DFT results

crystal, symmetry, case, method, result
TiSn2O4, #135, -3% strain applied along the [110] axis, GGA-PBEsol, "hole mass (harmonic mean over directions) 0.735 m_e; energy relative to the unstrained cell 5.296 meV/atom; uniaxial stress, positive in tension -3.538 GPa"
Pt2SnHfS8, #10, -, TM, density of states within about 0.4 eV of the Fermi level 0.215 states/eV per atom
In5FeY, #123, -, AM05, density of states within about 0.4 eV of the Fermi level 0.481 states/eV per atom; largest spin moment on one atom 1.744 μB
C10H4As2S2, P21/c, -, rVV10, volume 12.6 Å³/atom